At the mBEEF level, a Be<sub>2</sub>MgTe<sub>3</sub>(010) slab (space group Cc) (film thickness 18.9 Å) (remark: doubtful: it includes the strain energy of another functional's geometry) shows a surface energy σ of 0.38 J/m2.

At the DFT (r2SCAN) level, a Mo<sub>2</sub>Ta<sub>2</sub>C<sub>3</sub>(010) slab (space group C2/m) (film thickness 7.7 Å) shows a surface energy σ of 3.26 J/m2.

At the MACE-MPA-0 (machine-learned potential) level, a SnCu<sub>2</sub>Ca<sub>2</sub>(010) slab (space group C2/c) (film thickness 8.4 Å) shows a surface energy σ of 0.72 J/m2.

At the HSE12s level, an AuPd<sub>2</sub>Fe(110) slab (space group P4/mmm) (film thickness 3.9 Å) (remark: doubtful: it includes the strain energy of another functional's geometry) shows a surface energy σ of 1.31 J/m2.

According to DFT-PBEsol, an orthorhombic bismuth iron oxide(100) slab (film thickness 5.5 Å) (remark: not the ground state; doubtful) has a surface energy σ of 0.60 J/m2.

According to hybrid DFT (HSE06), the (10-10) surface of Ni7Cu2 (space group P-62m) (5.9 Å film) (remark: doubtful: it includes the strain energy of another functional's geometry) has a surface energy σ of 1.34 J/m2.

At the r2SCAN+SOC level, the (010) surface of Fr4RbBr5 (space group Immm) (14.5 Å film) (remark: doubtful: it includes the strain energy of another functional's geometry) shows a surface energy σ of 0.09 J/m2.

At the DFT (r2SCAN) level, the (110) surface of Ti2MoFe (space group P4/mmm) (4.3 Å film) shows a surface energy σ of 2.44 J/m2.

According to DFT (r2SCAN), the (311) surface of Fe3Ge (space group Pm-3m) (6.5 Å film) has a surface energy σ of 2.04 J/m2.

According to DFT-PBEsol, an AuSc<sub>3</sub>O<sub>6</sub>(100) slab (space group P-1) (film thickness 12.7 Å) has a surface energy σ of 1.38 J/m2.

According to DFT (r2SCAN), a SnZnKCs(010) slab (space group Ama2) (film thickness 12.3 Å) has a surface energy σ of 0.41 J/m2.

At the MACE-MPA-0 (machine-learned potential) level, a TiZrHf<sub>2</sub>N<sub>2</sub>(010) slab (space group Amm2) (film thickness 15.0 Å) shows a surface energy σ of 2.00 J/m2.

At the DFT (r2SCAN) level, an Ag<sub>4</sub>BaSb<sub>2</sub>(001) slab (space group P4<sub>2</sub>/mnm) (film thickness 11.2 Å) shows a surface energy σ of 0.61 J/m2.

According to r2SCAN+D3(BJ)-ATM, the (11-20) surface of Ba2SrAg (space group R3m) (9.0 Å film) has a surface energy σ of 0.46 J/m2.

At the hybrid DFT (HSE06) level, an YMg<sub>5</sub>(10-10) slab (space group R32) (film thickness 9.6 Å) (remark: doubtful: it includes the strain energy of another functional's geometry) shows a surface energy σ of 0.82 J/m2.

According to EAM (force field), the (100) surface of FePtCu (space group Imm2) (4.0 Å film) has a surface energy σ of 2.62 J/m2.